Computed values

At the DFT-HSE06 level, orthorhombic Nb₅Pb (#65) shows a calculated VBM–CBM gap of 0.0 eV.
At the DFT-HSE06 level, orthorhombic Sr₃Fe₂O₅ (#71) (external pressure of 4 GPa) shows a net magnetic moment μ of 0.8 Bohr magnetons per atom.
At the evGW0@r²SCAN level, monoclinic HfS₂ (#12) shows a calculated E_g (direct) of 2.154 eV.
According to DFT-PBEsol, TiZnNi6 (Cmmm) has a lowest optical phonon frequency at Γ (imaginary shown as negative) of 106.6 cm-1.